r2SCAN predicts that Sn2Pb3Se3Te2 [R-3m] (remark: doubtful: the gap is so narrow that the bands may be inverted) has a conduction-band effective mass of 0.16 m₀.
PBEsol gives PbGe6S2Se5 [C2/m, monoclinic] a mean atomic volume of 21.8 Å³/atom.
LDA predicts that yttrium oxytelluride (Y2O2Te) [I4/mmm, tetragonal] has a hole conductivity effective mass (directional harmonic mean) of 0.421 m₀.
HSE06 gives GeSi5 [P2/c] (+3% biaxial strain in the (001) plane) a calculated electronic band gap of 0.60 eV.
HSE06 gives SrCaMn8As4 [P2/m, monoclinic] (remark: doubtful: the result may owe much to the strain of another method's geometry) a density of states within about 0.4 eV of the Fermi energy of 0.306 states/eV per atom, a spin polarization near the Fermi level of -50.85 % and a largest local magnetic moment (spin contribution) of 4.103 Bohr magnetons.
r²SCAN+rVV10 predicts that SiSTe [P2/m, monoclinic] has a bulk modulus B of 36 GPa.
vdW-DF-cx predicts that CSe2 [P42/mnm] (remark: doubtful) has a conduction-band effective mass of 1.00 m₀.
LDA predicts that Sn2Sb2Te3S2 [Cm] (-3% biaxial strain in the (100) plane) has a mean atomic volume of 27.7 Å³/atom.
PBEsol gives TiAl5TaMn2 [Cm, monoclinic] a density of states within about 0.2 eV of the Fermi energy of 0.693 states/eV per atom.
PET-OMAD-S (machine-learned potential) gives Al5Sc3 [Cmmm] an E_form of -0.42 eV/atom.
MACE-MPA-0 (machine-learned potential) predicts that PbZn4Se5 [I4/mmm, tetragonal] has an E_form of -0.37 eV/atom.
r2SCAN predicts that potassium cyanide (KCN) [R3m, rhombohedral] has a hole conductivity effective mass (directional harmonic mean) of 3.521 m₀.
PET-OMat-S (machine-learned potential) predicts that gallium niobate (GaNbO4) [Pnc2, orthorhombic] has a bulk modulus B of 171 GPa.
PBEsol predicts that ZrPo [P63/mmc] has a lowest Γ-point phonon frequency excluding acoustic modes (imaginary reported as negative) of 79.00 cm⁻¹.
r2SCAN predicts that SnPdTe3Se [P3m1, trigonal] ((0001) plane strained biaxially by +0.75%) has a lattice parameter a of 4.113 Å, a cell length c of 11.11 Å, a density ρ of 7.010 g/cm³, a mean nearest-neighbour distance of 2.813 Å, a shortest Te–neighbor distance in the first coordination shell of 2.700 Å and a first-shell Te bond distance (max.) of 3.507 Å.
PBEsol gives Fe2PtPdNi2 [P4/mmm, tetragonal] a bulk modulus B of 219 GPa.
PET-OMat-S (machine-learned potential) predicts that K2PdS2 [Cmc21] has a lowest Γ-point phonon frequency excluding acoustic modes (imaginary reported as negative) of 21.61 cm⁻¹.
PBEsol predicts that GdLiS2 [R-3m, rhombohedral] has a magnetic moment per atom of 1.75 μB per atom.
PBEsol gives lutetium pyrosilicate (Lu2Si2O7) [Fd-3m, cubic] (fixed Sc2Si2O7 cell) a hole conductivity effective mass (directional harmonic mean) of 1.298 m₀.
r2SCAN gives ZnO [P3m1] a reflectance (589 nm) of 12.39 %, a refractive index at a wavelength of 589 nm of 2.033, an imaginary part of the refractive index at 589 nm of 0.290, a refractive index at a wavelength of 193 nm of 2.011 and an imaginary part of the refractive index at 193 nm of 0.414. As measured, ZnO (wurtzite, P63mc) has a refractive index of 2.029 (one of two listed values).
r2SCAN gives OsRuFe2P4 [Pm, monoclinic] (remark: doubtful) a density of states within about 0.2 eV of the Fermi energy of 0.242 states/eV per atom and a spin polarization near the Fermi level of -16.04 %.
r2SCAN gives Zn2SnO4 [I-42d] (at 2.5 GPa) a mean atomic volume of 11.7 Å³/atom.
LDA gives LaTaO4 [Pbca] (+2.4% biaxial strain in the (001) plane) a hole conductivity effective mass (directional harmonic mean) of 0.981 m₀.
PBEsol+SOC predicts that KRhF6 [R-3, rhombohedral] ((10-10) plane strained biaxially by +2%) has a magnetic moment per atom of 0.25 μB per atom.
SCAN predicts that Ti6PdSe2 [P-62m, hexagonal] has a calculated electronic band gap of 0.00 eV.
SCAN+rVV10 predicts that Sr9Te2SeC9 [P-62m, hexagonal] (fixed Ca9Te2SeC9 cell) has a hole conductivity effective mass (directional harmonic mean) of 0.467 m₀.
LDA predicts that PbCuSeF [P4/nmm] has a mean atomic volume of 17.2 Å³/atom.
PBEsol gives lanthanum oxyorthosilicate (La2SiO5) [C2/c, monoclinic] ((001) plane strained biaxially by -3%) an energy relative to the unstrained structure of 11.25 meV atom⁻¹ and a ⟨σ∥⟩ (tension positive) of -3.431 GPa.
evGW@r²SCAN predicts that Cd6S2Se3Te [Cm, monoclinic] has a calculated Eg (direct) of 1.390 eV.
PBEsol predicts that Zr3Fe2Cu [Cmmm] has a density of states within about 0.2 eV of the Fermi energy of 0.695 states/eV per atom.
SevenNet-0 (machine-learned potential) gives PbHfSe3 [Pm-3m, cubic] a longitudinal acoustic velocity (polycrystalline average) of 3.643 km/s, a shear sound speed (polycrystalline) of 1.525 km/s and a Debye temperature ΘD from the average sound velocity of 169.2 K.
MACE-MPA-0 (machine-learned potential) gives CoNiAs [F-43m] a mean atomic volume of 13.3 Å³/atom.